First-principles data

| Formula | System | Functional | Remark | Thermodynamic threshold energy at 0 K [eV] |
|---|---|---|---|---|
| electron-attachment-induced cleavage of vapor-phase IrHF into neutral IrF and the atomic hydrogen anion | - | B2GP-PLYP-D3(BJ)//ωB97X-D3(BJ) | not checked against measurements; includes a large, rough spin-orbit shift; a ground state's spin is unsure | 2.31 |
| gas-phase dissociative electron attachment e⁻ + GaCl2(OPh) → GaCl2 + OPh⁻ | - | PBE0-D3(BJ)//ωB97X-D3(BJ) | not checked against measurements | 0.59 |
| gas-phase dissociative electron attachment e⁻ + Ir(acac)(CO)2 → Ir(CO)2 + acac⁻ | acac: acetylacetonato | ωB97M-V//ωB97X-D3(BJ) | not checked against measurements | 1.65 |
| gas-phase dissociative ionization e⁻ + InMeI2 → InMeI + I⁺ + 2 e⁻ | - | ωB97M-V//ωB97X-D3(BJ) | not checked against measurements | 13.11 |
| reaction AsH$_{2}$(NH$_{2}$)(g) + e⁻ → AsH$_{2}$(g) + NH$_{2}$⁻(g) | - | CCSD(T)//ωB97X-D3(BJ) | not checked against measurements | 1.96 |
| NH$_{2}$⁻ formation from gaseous HfCl(NH$_{2}$)$_{3}$ by electron-induced ion-pair dissociation, leaving HfCl(NH$_{2}$)$_{2}$⁺ | - | r²SCAN-D4//ωB97X-D3(BJ) | not checked against measurements | 10.35 |
| gas-phase dissociative ionization e⁻ + GaH3(PMe3) → GaH3 + PMe3⁺ + 2 e⁻ | - | CCSD(T)//ωB97X-D3(BJ) | not checked against measurements | 8.85 |
| the gas-phase ion-pair formation e⁻ + EtCOOH → CH3CHC(O)OH⁺ + H⁻ + e⁻ | parent molecule: propionic acid | CCSD(T)//ωB97X-D3(BJ) | not checked against measurements | 11.78 |